DFT results

- clean (110) surface of molybdenum, reaction Mo(cht)(CO)3 → Mo(cht)(CO)3* (between the inhibitors; Mo(cht)(CO)3 = tricarbonyl(cycloheptatriene)molybdenum) at a full inhibitor layer of ethanol (bound by EtOH → C2H5O* + ½ H2; 5.9 per nm²), less one molecule per cell,, 1.54 nm² cell: rev-vdW-DF2//r²SCAN+rVV10 (remark: not checked against measurements; the inhibitors move aside, over an unknown barrier; the reference layer relaxed to a lower form; the top may be a constrained point on the way into the layer) ΔE‡ relative to the separated reactants 0.90 eV, activation energy Ea referenced to the adsorbed state 1.40 eV